First-principles data

[r²SCAN] ZnBeGa₂Te₅ (space group P1), spin-paired calculation: D_calc = 5.42 g/cm3, cohesive energy (E_coh) = 2.93 eV per atom
[HSE] KBaVO4 (space group P-3m1): calculated lowest direct bandgap = 5.52 eV
[r2SCAN+rVV10] Bi₂Ge₇Te₁₀ (space group R3m): cell volume per atom = 28.5 A^3/atom
[r2SCAN+U+rVV10] Mn₂IBrCl₂ (space group R3m): D_calc = 4.04 g/cm3, energy relative to competing phases = 35 meV/atom
[r2SCAN+rVV10] RbNaS (space group P4/nmm): D_calc = 2.86 g/cm3, energy relative to competing phases = -48 meV/atom, cohesive energy (E_coh) = 2.98 eV per atom
[r2SCAN+rVV10] Pb₂PtI₆ (space group P2₁/c): D_calc = 6.90 g/cm3, energy relative to competing phases = 53 meV/atom, cohesive energy (E_coh) = 2.83 eV per atom
[r2SCAN+U] Na2WCl6 (space group P21/c): cell volume per atom = 24.7 A^3/atom
[GGA-PBE] Hf3Os3BeSi2 (space group P-62m), compare: mixture: equilibrium volume V0 (GGA-PBE) = 15.10 A^3/atom, GGA-PBE formation energy E_form = -0.786 eV per atom
[r2SCAN+U] NaSrFeF₆ (space group P3̄1c) (remark: the magnetic order is undecided): net magnetic moment μ = 0.00 μ_B/atom
[r²SCAN] TaCoGe (space group P4/nmm): formation energy from the elements = -0.31 eV per atom
[r²SCAN] EuYN2 (space group P4/mmm): cell volume per atom = 15.3 A^3/atom
[r2SCAN+U] PdCrCl₆ (space group P2/c) (remark: the magnetic order is undecided): largest atomic magnetic moment = 2.75 Bohr magnetons, magnetisation μ0M = 0.00 T, energy of the lowest non-ferromagnetic order relative to the ferromagnetic state = -11 meV per magnetic atom
[r2SCAN+U] yttrium chromite (space group R3c): net magnetic moment μ = 0.00 μ_B/atom
[r2SCAN+U] LiLa₂CoO₆ (space group R3̄) (remark: the magnetic order is undecided): net magnetic moment μ = 0.00 μ_B/atom
[r²SCAN] HfPdGe (space group P6̄2m): B0 = 165 GPa
[r²SCAN] TmPtSn (space group P6̄2m) (remark: 4f moments left out): net magnetic moment μ = 0.00 μ_B/atom